Simulation summary

We ran r2SCAN+rVV10 with HSE06 band edges on Mn on Sc's site in Sr3ScP3 (space group P21/c) (in the growth that favours it most) (remark: further charges may be stable) and found that its defect formation energy ΔHD,q (q = +2, EF = EV) is -0.30 eV, its defect formation energy ΔHD,q (q = +1, EF = EV) is 0.06 eV and its defect formation energy ΔHD,q (q = 0, EF = EV) is 0.73 eV. We ran r2SCAN+rVV10 on AsO2 (space group P-1, #2) and found that its root-mean-square displacement of As along one axis at 298 K is 0.092 Å and its root-mean-square displacement of O along one axis at 298 K is 0.108 Å.